Simulation summary

Within BEEF-vdW, Ge3SSeTe4 (space group P3m1) (on the lattice of Hf3SSeTe4) is found to have a DOS within ~0.2 eV of E_F of 0.633 states/eV per atom.
Within MACE-MPA-0 (machine-learned potential), YIrNiP2 (space group I-4m2, No. 119) is found to have an incompressibility of 137 GPa.
Nb2FePtSn2 (space group I-42d) (-1.5% biaxial strain in the (100) plane) was studied in DFT-r2SCAN, where its cell volume per atom equals 18.6 Å³/atom.
BAlPSb (space group R3m, No. 160) was studied in DFT (LDA), where its S-wave velocity of the polycrystalline material equals 3.893 km s⁻¹ and its elastic Debye temperature θ_D equals 481.6 K.